Simulation summary

(100) V<sub>9</sub>Ir surface in C2/m, 12.0 Å thin film by HSE06 => density of states within about 0.2 eV of the Fermi level 0.868 states/eV per atom
MgY2Au, (110) film, about 8 Å thick, with Pd for the outermost Au by vdW-DF-cx (remark: doubtful) => density of states within about 0.2 eV of the Fermi level 1.084 states/eV per atom